First-principles data

* rutile TiO2, (100) biaxial strain, ε = +3%: DFT (r2SCAN) lowest optical phonon frequency at Γ (imaginary shown as negative) -141.4 cm-1
* Ba2LaSbO6 [R-3, #148]: DFT (PBEsol) mean atomic volume 15.9 A^3/atom